1. SrAl2PbO6 (R32): mBJ hole mass (harmonic mean over directions) 2.415 m_e
2. Cu4MnSi2S7 (C2): DFT-PBEsol hole mass (harmonic mean over directions) 0.510 m_e, largest spin moment on one atom 4.015 μB
3. Ba$_3$Ca$_2$Nb$_4$O$_{15}$ (P3m1): DFT-r2SCAN hole mass (harmonic mean over directions) 1.602 m_e
4. MgSnCl$_6$ (R$\bar{3}$): DFT-PBEsol hole mass (harmonic mean over directions) 0.951 m_e, shear modulus (Hill average) 18.82 GPa, Young's modulus (Hill average) 45.81 GPa, elastic constant C11 45.12 GPa, elastic constant C12 8.86 GPa
5. GeAt$_2$ (P6$_3$mc): rev-vdW-DF2 hole mass (harmonic mean over directions) 1.151 m_e
6. C$_4$H$_9$PO$_4$Se (Pc): r²SCAN+D3(BJ) hole mass (harmonic mean over directions) 1.482 m_e
7. Be$_2$Cd$_3$SSe$_4$ (I$\bar{4}$m2), under biaxial strain of +3% in the (001) plane: OFR2 hole mass (harmonic mean over directions) 0.333 m_e
8. GaAlB2As4 (Ima2): DFT-PBEsol hole mass (harmonic mean over directions) 0.194 m_e, energy relative to the Amm2 order 18.02 meV/atom
9. lead zinc tungstate (Pb$_2$ZnWO$_6$) (Fm$\bar{3}$m): TASK (remark: doubtful) hole mass (harmonic mean over directions) 0.744 m_e
10. LiCdSeH (R$\bar{3}$m): TASK hole mass (harmonic mean over directions) 0.837 m_e
11. Ca2OF2 (P-3m1): DFT-r2SCAN (remark: doubtful) hole mass (harmonic mean over directions) 2.516 m_e
12. C5H8S3 (C2/c): rVV10 hole mass (harmonic mean over directions) 2.622 m_e
13. Ba$_2$LaTaO$_6$ (C2/m), -0.5% strain applied along the [100] axis: DFT-PBEsol (remark: doubtful) hole mass (harmonic mean over directions) 1.397 m_e
14. MgCd3SSe3 (P3m1), -4.5% biaxial strain in the (0001) plane, other dimensions held: vdW-DF3-opt1 hole mass (harmonic mean over directions) 0.277 m_e
15. AgInOS (P2$_1$/c): GAM (remark: doubtful: the gap is so narrow that the bands may be inverted) hole mass (harmonic mean over directions) 1.831 m_e
16. RbAg$_2$AuS$_2$ (C2/c): DFT-r2SCAN hole mass (harmonic mean over directions) 0.547 m_e